Task: estimate the Hartree-Fock result for Sr2HgAsSb [Cmc21] (+1% (001) biaxial strain).
Answer: calculated Eg (direct) 4.858 eV